Calculated properties

vdW-DF3-opt1 gives Ba₃BiO (space group Pm-3m) (biaxially strained by +2% in the (111) plane) a cell volume per atom of 32.2 Å³ per atom.